Relaxed structures from a DFT study of Al(CH3)2 adsorbed on Al/Ni-terminated NiAl(110) precovered with 5.3 CH3 per nm²

They can include metastable forms and reference structures, such as a clean host or a free molecule. Learned potentials proposed many of the starting structures, and made any amorphous part.

A slab (Al32C5H15Ni32), relaxed in rev-vdW-DF2 with the first 32 atoms held:
84
Lattice="9.9787 0 0 -3.3262 9.408 0 0 0 22.5" pbc="T T F"
Ni 0 0 6
Al 2.495 0 6
Ni 4.989 0 6
Al 7.484 0 6
Al -0.832 2.352 6
Ni 1.663 2.352 6
Al 4.158 2.352 6
Ni 6.652 2.352 6
Ni -1.663 4.704 6
Al 0.832 4.704 6
Ni 3.326 4.704 6
Al 5.821 4.704 6
Al -2.495 7.056 6
Ni 0 7.056 6
Al 2.495 7.056 6
Ni 4.989 7.056 6
Al 0.832 1.176 8.037
Ni 3.326 1.176 8.037
Al 5.821 1.176 8.037
Ni 8.316 1.176 8.037
Ni 0 3.528 8.037
Al 2.495 3.528 8.037
Ni 4.989 3.528 8.037
Al 7.484 3.528 8.037
Al -0.832 5.88 8.037
Ni 1.663 5.88 8.037
Al 4.158 5.88 8.037
Ni 6.653 5.88 8.037
Ni -1.663 8.232 8.037
Al 0.832 8.232 8.037
Ni 3.326 8.232 8.037
Al 5.821 8.232 8.037
Ni 6.672 2.334 10.037
Al 9.156 2.319 10.002
Al 5.848 4.688 9.995
Ni 5.011 7.037 10.021
Al 2.518 7.067 10.002
Ni -3.32 9.405 10.014
Al -0.82 9.398 10.005
Ni 1.686 9.394 10.002
Ni 1.679 2.361 10.114
Al 4.173 2.359 10.066
Ni 3.332 4.675 10.123
Al -2.473 7.022 10.069
Ni 0.02 7.014 10.125
Al 4.171 9.393 10.066
Ni -1.608 4.702 10.151
Al 0.857 4.692 10.196
Ni 3.314 1.16 11.925
Ni -1.648 8.248 11.928
Ni 8.297 1.158 12.017
Ni -0.129 3.326 11.996
Al 7.441 3.503 12.044
Ni 5.025 3.588 11.977
Ni 6.595 5.84 11.985
Al 4.173 5.925 12.026
Ni 1.772 6.099 12.003
Ni 3.325 8.261 12.02
Al 0.865 1.092 12.107
Al 5.794 1.16 12.1
Al 5.862 8.212 12.082
Al 0.788 8.331 12.078
Al 2.488 3.53 12.326
Al -0.775 5.867 12.352
C -0.354 1.979 13.706
C 6.326 4.293 13.705
C 3.032 6.703 13.699
H 8.66 1.548 14.056
H -0.306 3.022 14.084
H 5.353 3.886 14.051
H 6.386 5.349 14.051
H 2.077 6.288 14.082
H 3.105 7.748 14.069
H 3.823 6.148 14.245
H 0.425 1.429 14.274
H 7.092 3.751 14.298
C 2.483 3.506 14.365
C -0.788 5.918 14.392
H 2.498 2.461 14.714
H -1.637 6.536 14.727
H 1.603 4.008 14.796
H 3.38 3.992 14.778
H 0.127 6.389 14.784
H -0.879 4.926 14.862

A slab (Al32C5H15Ni32), relaxed in rev-vdW-DF2 with the first 32 atoms held:
84
Lattice="9.9787 0 0 -3.3262 9.408 0 0 0 22.5" pbc="T T F"
Ni 0 0 6
Al 2.495 0 6
Ni 4.989 0 6
Al 7.484 0 6
Al -0.832 2.352 6
Ni 1.663 2.352 6
Al 4.158 2.352 6
Ni 6.652 2.352 6
Ni -1.663 4.704 6
Al 0.832 4.704 6
Ni 3.326 4.704 6
Al 5.821 4.704 6
Al -2.495 7.056 6
Ni 0 7.056 6
Al 2.495 7.056 6
Ni 4.989 7.056 6
Al 0.832 1.176 8.037
Ni 3.326 1.176 8.037
Al 5.821 1.176 8.037
Ni 8.316 1.176 8.037
Ni 0 3.528 8.037
Al 2.495 3.528 8.037
Ni 4.989 3.528 8.037
Al 7.484 3.528 8.037
Al -0.832 5.88 8.037
Ni 1.663 5.88 8.037
Al 4.158 5.88 8.037
Ni 6.653 5.88 8.037
Ni -1.663 8.232 8.037
Al 0.832 8.232 8.037
Ni 3.326 8.232 8.037
Al 5.821 8.232 8.037
Al 2.516 0.002 9.993
Al 4.187 2.349 10.038
Ni 1.679 2.358 10.011
Al 0.823 4.708 10.02
Ni 3.327 4.691 10.034
Al 5.838 4.687 10.011
Ni 4.986 7.054 10.028
Ni 1.687 9.405 10.014
Al 4.16 9.4 10.004
Ni 6.653 9.404 10.006
Ni -0.023 7.014 10.128
Al 7.494 7.015 10.097
Al 2.477 7.063 10.066
Al -0.82 2.358 10.151
Ni 6.709 2.374 10.156
Ni -1.658 4.689 10.309
Ni 3.308 1.152 11.947
Ni -1.609 8.368 11.913
Ni 8.243 0.976 12.008
Ni 4.992 3.548 11.978
Ni 0.152 3.649 12.026
Ni 6.517 5.766 12.004
Ni 1.665 5.858 11.993
Al 4.1 5.906 12.026
Al 5.916 8.18 12.03
Ni 3.342 8.265 12.014
Al 0.827 1.198 12.07
Al 5.727 1.196 12.076
Al 2.558 3.463 12.07
Al 0.867 8.251 12.116
Al 7.591 3.412 12.397
Al -0.925 5.991 12.381
C 1.413 4.307 13.702
C 5.249 5.2 13.706
C 4.741 8.957 13.697
H 1.497 5.367 14.029
H 3.769 8.538 14.046
H 8.144 0.569 14.123
H 0.452 3.928 14.108
H 5.175 4.155 14.07
H 6.22 5.598 14.074
H 5.52 8.369 14.228
H 2.199 3.761 14.265
H 4.472 5.766 14.261
C 7.633 3.11 14.418
C -0.989 6.402 14.381
H -1.856 7.039 14.62
H 6.844 2.4 14.721
H 8.6 2.686 14.733
H -0.091 6.957 14.697
H 7.474 4.036 14.988
H -1.054 5.488 14.99

A slab (Al32C5H15Ni32), relaxed in rev-vdW-DF2 with the first 32 atoms held:
84
Lattice="9.9787 0 0 -3.3262 9.408 0 0 0 22.5" pbc="T T F"
Ni 0 0 6
Al 2.495 0 6
Ni 4.989 0 6
Al 7.484 0 6
Al -0.832 2.352 6
Ni 1.663 2.352 6
Al 4.158 2.352 6
Ni 6.652 2.352 6
Ni -1.663 4.704 6
Al 0.832 4.704 6
Ni 3.326 4.704 6
Al 5.821 4.704 6
Al -2.495 7.056 6
Ni 0 7.056 6
Al 2.495 7.056 6
Ni 4.989 7.056 6
Al 0.832 1.176 8.037
Ni 3.326 1.176 8.037
Al 5.821 1.176 8.037
Ni 8.316 1.176 8.037
Ni 0 3.528 8.037
Al 2.495 3.528 8.037
Ni 4.989 3.528 8.037
Al 7.484 3.528 8.037
Al -0.832 5.88 8.037
Ni 1.663 5.88 8.037
Al 4.158 5.88 8.037
Ni 6.653 5.88 8.037
Ni -1.663 8.232 8.037
Al 0.832 8.232 8.037
Ni 3.326 8.232 8.037
Al 5.821 8.232 8.037
Ni 0.013 0.004 10.048
Ni 4.99 0.005 10.034
Al 7.503 0.004 10.008
Ni 1.664 2.338 10.048
Ni 6.652 2.356 10.033
Al 0.834 4.685 10.008
Al 5.808 4.713 10.03
Ni 8.312 4.704 10.033
Ni -0.004 7.053 10.035
Al -0.827 9.405 10.028
Al -0.824 2.346 10.069
Al 4.147 2.363 10.075
Al 2.503 7.05 10.135
Al 7.47 7.063 10.075
Ni 3.336 4.746 10.173
Ni 4.953 7.033 10.173
Ni 3.289 1.101 12.045
Ni 8.302 1.148 12.025
Al 5.771 1.228 12.029
Ni 0.022 3.55 12.025
Al 7.526 3.499 12.036
Ni 5.037 3.571 12.016
Ni 1.519 5.734 12.016
Ni 6.628 5.82 12.015
Al -0.898 5.91 12.03
Al 0.899 8.184 12.027
Ni -1.605 8.292 12.046
Ni 3.416 8.416 12.015
Al 0.77 1.22 12.107
Al 2.558 3.438 12.093
Al 5.927 8.202 12.093
Al 4.039 5.964 12.389
C 6.887 0.399 13.721
C 6.423 4.274 13.704
C 0.257 5.135 13.721
C -0.192 8.956 13.729
H 3.191 0.6 14.089
H 7.847 0.831 14.08
H 5.446 3.874 14.053
H 0.167 4.085 14.08
H 6.476 5.328 14.056
H 1.217 5.521 14.123
H -1.165 8.552 14.09
H 3.511 8.774 14.123
H 6.092 0.964 14.255
H 7.191 3.729 14.289
H -0.538 5.697 14.256
H 0.587 8.405 14.296
C 3.855 6.096 14.424
H 2.98 6.706 14.7
H 3.722 5.102 14.884
H 4.741 6.567 14.881

A slab (Al33C7H21Ni32), relaxed in rev-vdW-DF2 with the first 32 atoms held:
93
Lattice="9.9787 0 0 -3.3262 9.408 0 0 0 22.5" pbc="T T F"
Ni 0 0 6
Al 2.495 0 6
Ni 4.989 0 6
Al 7.484 0 6
Al -0.832 2.352 6
Ni 1.663 2.352 6
Al 4.158 2.352 6
Ni 6.652 2.352 6
Ni -1.663 4.704 6
Al 0.832 4.704 6
Ni 3.326 4.704 6
Al 5.821 4.704 6
Al -2.495 7.056 6
Ni 0 7.056 6
Al 2.495 7.056 6
Ni 4.989 7.056 6
Al 0.832 1.176 8.037
Ni 3.326 1.176 8.037
Al 5.821 1.176 8.037
Ni 8.316 1.176 8.037
Ni 0 3.528 8.037
Al 2.495 3.528 8.037
Ni 4.989 3.528 8.037
Al 7.484 3.528 8.037
Al -0.832 5.88 8.037
Ni 1.663 5.88 8.037
Al 4.158 5.88 8.037
Ni 6.653 5.88 8.037
Ni -1.663 8.232 8.037
Al 0.832 8.232 8.037
Ni 3.326 8.232 8.037
Al 5.821 8.232 8.037
Al -0.818 2.347 10.045
Ni 6.677 2.294 10.026
Ni 1.698 2.35 10.025
Al 4.186 2.359 10.041
Al 0.869 4.683 10.017
Ni -3.313 9.386 10.01
Al -0.804 9.398 9.976
Ni 1.676 9.375 10.045
Al 4.185 9.37 9.998
Ni -1.612 4.72 10.104
Al 5.856 4.688 10.09
Al -2.475 7.041 10.054
Ni 0.015 7.026 10.098
Ni 3.39 4.708 10.21
Al 2.529 7.022 10.154
Ni 4.994 7.008 10.178
Ni -1.588 8.367 11.943
Ni 3.288 1.109 11.957
Ni 8.308 1.131 11.959
Al 0.811 1.195 12.029
Al 7.485 3.448 12.044
Ni 0.008 3.522 11.984
Ni 5.036 3.484 12.047
Ni 1.535 5.743 12.035
Ni 6.697 5.902 12.02
Ni 3.399 8.409 12.028
Al 5.738 1.21 12.059
Al 2.534 3.434 12.128
Al 0.904 8.188 12.109
Al 5.916 8.243 12.09
Al -0.892 5.934 12.216
Al 4.156 5.891 12.382
C 1.28 4.302 13.698
C 4.699 9.123 13.692
C 5.974 2.937 13.877
H 8.116 0.765 14.043
H 0.304 3.871 14.014
C -1.973 5.859 13.994
H 6.884 5.852 14.014
Al 2.558 0.163 14.096
H 1.308 5.343 14.093
H 3.728 8.739 14.076
H 5.916 1.903 14.275
H 6.942 3.312 14.271
H 2.033 3.747 14.297
H 5.473 8.568 14.264
H 5.196 3.512 14.4
C 4.05 5.97 14.421
H -1.66 4.964 14.559
H -1.693 6.755 14.567
H 0.382 1.583 14.841
H 3.846 4.975 14.845
H 3.246 6.64 14.762
H 1.264 7.952 14.834
H 4.992 6.324 14.869
C 1.193 0.997 15.299
C 0.545 8.647 15.296
H 4.464 0.017 15.814
H 0.722 0.192 15.892
H 1.711 1.657 16.02
H 0 8.089 16.078

A slab (Al33C7H21Ni32), relaxed in rev-vdW-DF2 with the first 32 atoms held:
93
Lattice="9.9787 0 0 -3.3262 9.408 0 0 0 22.5" pbc="T T F"
Ni 0 0 6
Al 2.495 0 6
Ni 4.989 0 6
Al 7.484 0 6
Al -0.832 2.352 6
Ni 1.663 2.352 6
Al 4.158 2.352 6
Ni 6.652 2.352 6
Ni -1.663 4.704 6
Al 0.832 4.704 6
Ni 3.326 4.704 6
Al 5.821 4.704 6
Al -2.495 7.056 6
Ni 0 7.056 6
Al 2.495 7.056 6
Ni 4.989 7.056 6
Al 0.832 1.176 8.037
Ni 3.326 1.176 8.037
Al 5.821 1.176 8.037
Ni 8.316 1.176 8.037
Ni 0 3.528 8.037
Al 2.495 3.528 8.037
Ni 4.989 3.528 8.037
Al 7.484 3.528 8.037
Al -0.832 5.88 8.037
Ni 1.663 5.88 8.037
Al 4.158 5.88 8.037
Ni 6.653 5.88 8.037
Ni -1.663 8.232 8.037
Al 0.832 8.232 8.037
Ni 3.326 8.232 8.037
Al 5.821 8.232 8.037
Ni 1.687 2.349 10.012
Al 4.193 2.355 10.022
Al 0.82 4.703 10.019
Ni 3.321 4.689 10.041
Al 5.838 4.691 10.014
Ni 4.991 7.064 10.038
Ni -3.31 9.395 10.013
Al -0.81 9.401 9.982
Ni 1.671 9.405 10.029
Al 4.163 9.402 10.001
Al -0.827 2.365 10.137
Al -2.481 7.017 10.126
Ni -0.03 7.01 10.133
Al 2.484 7.055 10.062
Ni 6.712 2.376 10.155
Ni -1.66 4.695 10.33
Ni 8.255 0.975 12.003
Al 0.799 1.22 12.034
Ni 3.316 1.151 11.957
Ni 4.981 3.534 11.968
Ni 0.144 3.636 12.022
Ni 1.655 5.845 11.998
Ni 6.499 5.753 12.021
Al 4.095 5.903 12.026
Ni 3.361 8.267 12.003
Ni -1.561 8.421 11.973
Al 5.737 1.192 12.065
Al 2.555 3.452 12.078
Al 0.898 8.215 12.084
Al 5.945 8.178 12.055
Al 7.581 3.405 12.406
Al -0.948 5.997 12.414
C 1.414 4.305 13.696
C 5.22 5.224 13.725
C 4.735 8.951 13.698
H 1.489 5.37 14.017
H 3.761 8.524 14.034
Al 2.685 0.325 14.143
H 8.124 0.557 14.135
H 0.455 3.924 14.103
H 5.129 4.181 14.087
H 6.188 5.614 14.106
H 5.509 8.364 14.239
H 2.2 3.772 14.271
H 4.441 5.8 14.268
C 7.541 3.062 14.422
C -1.043 6.223 14.439
H 6.786 2.298 14.674
H -1.937 6.803 14.719
H 0.342 1.478 14.8
H 8.514 2.699 14.788
H -0.166 6.774 14.81
H 1.565 8.433 14.936
H 7.289 3.965 14.996
H -1.082 5.265 14.976
C 1.197 0.991 15.293
C 0.846 9.16 15.348
H 4.751 0.656 15.616
H 0.797 0.132 15.863
H 1.601 1.703 16.035
H 0.438 8.741 16.283

A slab (Al33C7H21Ni32), relaxed in rev-vdW-DF2 with the first 32 atoms held:
93
Lattice="9.9787 0 0 -3.3262 9.408 0 0 0 22.5" pbc="T T F"
Ni 0 0 6
Al 2.495 0 6
Ni 4.989 0 6
Al 7.484 0 6
Al -0.832 2.352 6
Ni 1.663 2.352 6
Al 4.158 2.352 6
Ni 6.652 2.352 6
Ni -1.663 4.704 6
Al 0.832 4.704 6
Ni 3.326 4.704 6
Al 5.821 4.704 6
Al -2.495 7.056 6
Ni 0 7.056 6
Al 2.495 7.056 6
Ni 4.989 7.056 6
Al 0.832 1.176 8.037
Ni 3.326 1.176 8.037
Al 5.821 1.176 8.037
Ni 8.316 1.176 8.037
Ni 0 3.528 8.037
Al 2.495 3.528 8.037
Ni 4.989 3.528 8.037
Al 7.484 3.528 8.037
Al -0.832 5.88 8.037
Ni 1.663 5.88 8.037
Al 4.158 5.88 8.037
Ni 6.653 5.88 8.037
Ni -1.663 8.232 8.037
Al 0.832 8.232 8.037
Ni 3.326 8.232 8.037
Al 5.821 8.232 8.037
Al 4.205 2.339 10.009
Ni 1.727 2.359 10.042
Al 0.841 4.683 10.043
Al -2.466 7.018 10.013
Ni 0.008 7.034 10.024
Al 2.513 7.041 9.972
Ni 6.662 9.346 10.046
Al -0.822 9.399 10.046
Ni 1.687 9.404 10.022
Al 4.18 9.405 10.043
Al -0.8 2.329 10.119
Ni 3.356 4.697 10.064
Ni 5.008 7.033 10.064
Ni 6.72 2.354 10.214
Ni -1.641 4.643 10.22
Al 5.868 4.674 10.158
Ni 1.72 5.978 11.944
Ni 3.248 8.139 11.941
Al 0.866 1.161 12.009
Ni 3.341 1.198 11.977
Ni 4.858 3.406 12.038
Ni 6.727 6.049 12.043
Ni -1.686 8.22 11.99
Al 0.8 8.253 12.033
Al 5.837 1.086 12.106
Ni 8.324 1.065 12.078
Ni 0.103 3.547 12.072
Al 2.438 3.593 12.111
Al 4.223 5.835 12.117
Al -0.735 5.895 12.117
Al 5.74 8.267 12.12
Al 7.511 3.509 12.383
C 4.616 1.943 13.704
C -1.958 6.765 13.712
C 1.093 3.241 13.935
C 8.796 0.234 13.963
H 3.647 1.528 14.054
H 4.671 2.99 14.078
H 7.058 6.355 14.091
Al 2.446 7.056 14.082
H -1.897 7.82 14.059
H 5.383 1.392 14.289
H 2.098 3.582 14.281
H -1.173 6.235 14.293
H 5.727 8.6 14.271
H 9.572 0.848 14.447
H 0.99 2.236 14.378
C 7.422 3.57 14.417
H 7.837 0.413 14.47
H 0.403 3.923 14.453
H 7.377 2.554 14.837
H 8.32 4.048 14.837
H 6.545 4.129 14.78
H 4.56 5.539 14.842
H 0.344 8.582 14.831
C 3.747 6.13 15.295
C 1.16 8.002 15.29
H 4.219 6.891 15.943
H 1.733 8.693 15.936
H 3.182 5.452 15.961
H 0.698 7.255 15.961

A slab (Al33C7H21Ni32), relaxed in rev-vdW-DF2 with the first 32 atoms held:
93
Lattice="9.9787 0 0 -3.3262 9.408 0 0 0 22.5" pbc="T T F"
Ni 0 0 6
Al 2.495 0 6
Ni 4.989 0 6
Al 7.484 0 6
Al -0.832 2.352 6
Ni 1.663 2.352 6
Al 4.158 2.352 6
Ni 6.652 2.352 6
Ni -1.663 4.704 6
Al 0.832 4.704 6
Ni 3.326 4.704 6
Al 5.821 4.704 6
Al -2.495 7.056 6
Ni 0 7.056 6
Al 2.495 7.056 6
Ni 4.989 7.056 6
Al 0.832 1.176 8.037
Ni 3.326 1.176 8.037
Al 5.821 1.176 8.037
Ni 8.316 1.176 8.037
Ni 0 3.528 8.037
Al 2.495 3.528 8.037
Ni 4.989 3.528 8.037
Al 7.484 3.528 8.037
Al -0.832 5.88 8.037
Ni 1.663 5.88 8.037
Al 4.158 5.88 8.037
Ni 6.653 5.88 8.037
Ni -1.663 8.232 8.037
Al 0.832 8.232 8.037
Ni 3.326 8.232 8.037
Al 5.821 8.232 8.037
Al 4.2 2.35 10.007
Ni -1.656 4.683 10.022
Al 0.845 4.689 10.002
Ni 3.351 4.681 10.02
Al 5.833 4.677 10.027
Al -2.486 7.032 9.991
Ni 5.014 7.043 10.028
Al 4.186 9.388 10.005
Ni 0.025 0.001 10.124
Al -0.786 2.329 10.11
Ni 1.69 2.315 10.138
Ni 6.682 2.337 10.051
Al 2.499 7.05 10.102
Ni 0.038 7.051 10.117
Al -0.795 9.405 10.134
Ni 1.685 9.371 10.138
Ni -1.735 8.111 11.911
Ni 8.264 1.1 12.002
Ni 3.438 1.33 11.985
Ni 0.047 3.611 12.004
Al 2.532 3.566 12.043
Ni 1.616 5.795 11.995
Ni 6.63 5.825 11.988
Al 4.143 5.894 12.04
Ni 3.397 8.29 11.996
Al 5.839 1.218 12.052
Al 7.566 3.495 12.082
Ni 5.055 3.599 12.064
Al -0.916 5.867 12.064
Al 5.848 8.147 12.118
Al 0.881 1.14 12.314
Al 0.821 8.191 12.328
C 4.669 1.866 13.74
C 1.406 4.359 13.71
C 4.629 9.038 13.702
H 8.01 0.69 14.039
H 3.679 1.439 14.012
H 0.442 3.937 14.071
H 1.462 5.401 14.086
H 3.655 8.641 14.063
H 4.689 2.886 14.17
Al 6.104 5.105 14.183
H 5.406 1.284 14.33
H 2.19 3.813 14.276
H 5.395 8.506 14.303
C 0.912 1.048 14.356
C 0.657 8.108 14.365
H 0.967 0.003 14.701
H 0.293 7.115 14.675
H 0.003 1.503 14.781
H 1.775 1.579 14.786
H 8.075 3.402 14.849
H -0.059 8.845 14.758
H 3.824 6.366 14.869
H 1.627 8.271 14.863
C 7.346 4.061 15.349
C 4.653 5.828 15.353
H 4.215 4.986 15.918
H 7.928 4.777 15.957
H 6.762 3.443 16.054
H 5.095 6.508 16.102

A slab (Al33C7H21Ni32), relaxed in rev-vdW-DF2 with the first 32 atoms held:
93
Lattice="9.9787 0 0 -3.3262 9.408 0 0 0 22.5" pbc="T T F"
Ni 0 0 6
Al 2.495 0 6
Ni 4.989 0 6
Al 7.484 0 6
Al -0.832 2.352 6
Ni 1.663 2.352 6
Al 4.158 2.352 6
Ni 6.652 2.352 6
Ni -1.663 4.704 6
Al 0.832 4.704 6
Ni 3.326 4.704 6
Al 5.821 4.704 6
Al -2.495 7.056 6
Ni 0 7.056 6
Al 2.495 7.056 6
Ni 4.989 7.056 6
Al 0.832 1.176 8.037
Ni 3.326 1.176 8.037
Al 5.821 1.176 8.037
Ni 8.316 1.176 8.037
Ni 0 3.528 8.037
Al 2.495 3.528 8.037
Ni 4.989 3.528 8.037
Al 7.484 3.528 8.037
Al -0.832 5.88 8.037
Ni 1.663 5.88 8.037
Al 4.158 5.88 8.037
Ni 6.653 5.88 8.037
Ni -1.663 8.232 8.037
Al 0.832 8.232 8.037
Ni 3.326 8.232 8.037
Al 5.821 8.232 8.037
Al 7.468 0.013 10.021
Ni 9.966 0.009 10.012
Ni 1.684 2.331 10.037
Al -0.834 2.363 9.995
Ni 3.334 4.683 10.046
Al -2.492 7.049 10.004
Al 2.491 7.051 10.007
Ni 5.004 7.069 10.049
Al 4.165 2.341 10.064
Ni 6.656 2.397 10.055
Ni -1.625 4.744 10.133
Al 0.848 4.704 10.132
Al 5.828 4.702 10.083
Al -0.827 9.36 10.075
Ni 1.65 9.374 10.095
Ni -0.02 7.001 10.259
Ni 3.333 1.161 12
Al 5.908 1.181 12.046
Ni 8.342 1.221 11.97
Ni -0.046 3.357 11.998
Al 4.225 5.859 12.035
Ni 6.693 5.934 12.001
Ni 1.823 5.98 12.015
Ni -1.798 8.121 11.984
Ni 3.343 8.23 11.954
Al 0.863 1.138 12.051
Al 2.47 3.523 12.122
Ni 4.923 3.485 12.112
Al 7.445 3.559 12.111
Al 5.772 8.321 12.067
Al 0.792 8.271 12.194
Al -0.692 5.758 12.437
C 3.072 6.704 13.689
C 6.912 7.444 13.68
H 3.373 0.892 13.99
C 4.121 3.522 14.014
H 6.823 6.377 13.998
H 3.132 7.779 13.977
C 0.512 9.281 13.977
Al 9.034 2.115 14.143
H 2.122 6.318 14.116
H -2.112 7.81 14.107
H 6.122 7.981 14.247
H 3.055 3.664 14.311
H 3.873 6.212 14.277
H 4.426 2.583 14.49
H 4.662 4.342 14.51
C -0.471 5.711 14.467
H 1.473 9.384 14.509
H -0.172 8.686 14.602
H 0.282 4.949 14.725
H 1.247 0.719 14.867
H 6.91 3.587 14.896
H -0.129 6.668 14.892
H -1.406 5.433 14.977
C 0.455 1.328 15.327
C 7.602 2.847 15.328
H 6.983 1.997 15.669
H 0.955 2.159 15.857
H -0.036 0.709 16.099
H 8.066 3.298 16.222
